Y₆Co₃PdAu₂C₃ (#12); DFT (r2SCAN); electronic DOS in a window of about ±0.4 eV centered on the Fermi energy 0.446 states/eV per atom; excess enthalpy over a mechanical mixture of P4/mmm Y₂CoPdC and P4/mmm Y₂CoAuC -0.115 meV atom⁻¹